{"compound": "otherwise pristine AlN(10-10) surface", "system": "reaction OH* + H* → O* + H2(g) (elimination from an adsorbed fragment; the group's H leaves with the other site's H, and its O atom bonds to that site) at two bonded surface atoms (Al-OH and N-H), computational cell spanning 1.23 nm^2", "method": "rev-vdW-DF2//r2SCAN+rVV10", "remark": "not checked against measurements", "reaction energy to the separated products [eV]": 4.28, "ΔE to the adsorbed products (before desorption) [eV]": 4.03, "volatile by-product desorption energy [eV]": 0.25}
{"compound": "adsorbate-free cubic-phase TaN(100) with structural distortion", "system": "F atom (bonded to C; one of 2 alike) of intact adsorbed CHF3, at a coverage of 0.65/nm²", "method": "r2SCAN ΔSCF on r2SCAN+rVV10 geometries", "remark": "not checked against measurements; the thin slab distorts; the surface is metastable, as it has a lower form; the slab is probably too thin, so it may be 0.4 eV off; the hole is probably overscreened in this small cell", "ΔBE(F 1s) vs. F bonded to C in CHF3(g) (adsorbate-free surface work function Φ added) [eV]": -1.23, "F 1s BE shift due to final-state effects, referenced to F bound to C in CHF3 vapor (WF of the adsorbate-free surface added to the BE) [eV]": -1.93}